Computed values

[r2SCAN meta-GGA] La3MgGa2 (P4/mmm, #123): interband ε2 (0.5 eV) = 41, interband ε2 (0.75 eV) = 37, interband ε2 (1 eV) = 49, interband ε2 (1.25 eV) = 53, interband ε2 (1.5 eV) = 31, interband ε2 (2 eV) = 21
[r2SCAN meta-GGA] Y2PtSe (Cmcm, #63): interband ε2 (0.5 eV) = 63, interband ε2 (0.75 eV) = 20, interband ε2 (1 eV) = 10, interband ε2 (1.25 eV) = 8.2, interband ε2 (1.5 eV) = 7.4, interband ε2 (2 eV) = 6.5
[r2SCAN meta-GGA] Sr3Pt8Bi (R3m, #160): interband ε2 (3 eV) = 14, interband ε2 (5 eV) = 6.6
[r2SCAN meta-GGA] Ca4PdAg3 (P4/mmm): interband ε2 (0.5 eV) = 24, interband ε2 (0.75 eV) = 10, interband ε2 (1 eV) = 21, interband ε2 (1.25 eV) = 19, interband ε2 (1.5 eV) = 11, interband ε2 (2 eV) = 6.8
[r2SCAN meta-GGA] TmFe4B (P6/mmm): interband ε2 (0.5 eV) = 61, interband ε2 (0.75 eV) = 42, interband ε2 (1 eV) = 39, interband ε2 (1.25 eV) = 35, interband ε2 (1.5 eV) = 29, interband ε2 (2 eV) = 22
[r2SCAN meta-GGA] Sc2PtCu (Fm-3m, #225): interband ε2 (0.5 eV) = 79, interband ε2 (0.75 eV) = 49, interband ε2 (1 eV) = 21, interband ε2 (1.25 eV) = 9.7, interband ε2 (1.5 eV) = 6.0, interband ε2 (2 eV) = 5.2
[r2SCAN meta-GGA] MgSc5S6 (C2/m, #12): interband ε2 (0.5 eV) = 148, interband ε2 (0.75 eV) = 32, interband ε2 (1 eV) = 11, interband ε2 (1.25 eV) = 6.2, interband ε2 (1.5 eV) = 3.9, interband ε2 (2 eV) = 2.0
[r2SCAN meta-GGA] Mg3Ag4In (R-3m, #166): interband ε2 (3 eV) = 7.7, interband ε2 (5 eV) = 1.9
[r²SCAN+rVV10] Ba4SbOTe (Cmcm): interband ε2 (3 eV) = 5.2, interband ε2 (5 eV) = 6.0
[r2SCAN meta-GGA] La2Ga3Al3 (P-6m2): interband ε2 (3 eV) = 14, interband ε2 (5 eV) = 10
[r2SCAN meta-GGA] Sc6As2Se3S (C2/m): interband ε2 (0.5 eV) = 29, interband ε2 (0.75 eV) = 10, interband ε2 (1 eV) = 14, interband ε2 (1.25 eV) = 7.6, interband ε2 (1.5 eV) = 4.8, interband ε2 (2 eV) = 4.0
[r2SCAN meta-GGA] La8IrAl2 (C2/m, #12): interband ε2 (0.5 eV) = 75, interband ε2 (0.75 eV) = 55, interband ε2 (1 eV) = 44, interband ε2 (1.25 eV) = 38, interband ε2 (1.5 eV) = 33, interband ε2 (2 eV) = 25
[r2SCAN meta-GGA] Ti3SiC (Cmcm, #63): interband ε2 (3 eV) = 13, interband ε2 (5 eV) = 10
[r2SCAN meta-GGA] Mg2Hf4Zr (Cmmm, #65): interband ε2 (0.5 eV) = 85, interband ε2 (0.75 eV) = 55, interband ε2 (1 eV) = 49, interband ε2 (1.25 eV) = 42, interband ε2 (1.5 eV) = 33, interband ε2 (2 eV) = 19
[r2SCAN meta-GGA] BaSi6 (Cmcm, #63): interband ε2 (3 eV) = 30, interband ε2 (5 eV) = 11
[r2SCAN meta-GGA] La2Cu3Zn4Al (P-4m2): interband ε2 (3 eV) = 7.4, interband ε2 (5 eV) = 7.0
[r2SCAN meta-GGA] Ca3LaPd8 (R3m, #160): interband ε2 (3 eV) = 13, interband ε2 (5 eV) = 6.1
[r2SCAN meta-GGA] SrMg2Sn (P4/nmm): interband ε2 (3 eV) = 11, interband ε2 (5 eV) = 4.2
[r²SCAN+U] CaNi7O12 (Im-3, #204): interband ε2 (0.5 eV) = 16, interband ε2 (0.75 eV) = 14, interband ε2 (1 eV) = 15, interband ε2 (1.25 eV) = 11, interband ε2 (1.5 eV) = 8.2, interband ε2 (2 eV) = 7.0
[r2SCAN meta-GGA] ScNi3Zn9 (C2/m, #12): interband ε2 (0.5 eV) = 156, interband ε2 (0.75 eV) = 66, interband ε2 (1 eV) = 35, interband ε2 (1.25 eV) = 22, interband ε2 (1.5 eV) = 19, interband ε2 (2 eV) = 18
[r2SCAN meta-GGA] Sr2Mg15In2 (R-3m, #166): interband ε2 (0.5 eV) = 126, interband ε2 (0.75 eV) = 74, interband ε2 (1 eV) = 66, interband ε2 (1.25 eV) = 56, interband ε2 (1.5 eV) = 46, interband ε2 (2 eV) = 19
[r2SCAN meta-GGA] PdAg7 (Fm-3m, #225): interband ε2 (0.5 eV) = 191, interband ε2 (0.75 eV) = 53, interband ε2 (1 eV) = 16, interband ε2 (1.25 eV) = 6.9, interband ε2 (1.5 eV) = 5.1, interband ε2 (2 eV) = 6.6
[r2SCAN meta-GGA] Sc3Ir4Al8 (Fm-3m, #225): interband ε2 (0.5 eV) = 106, interband ε2 (0.75 eV) = 44, interband ε2 (1 eV) = 23, interband ε2 (1.25 eV) = 18, interband ε2 (1.5 eV) = 16, interband ε2 (2 eV) = 13
[r2SCAN meta-GGA] Sc6ZnBi2 (P-62m): interband ε2 (3 eV) = 11, interband ε2 (5 eV) = 7.7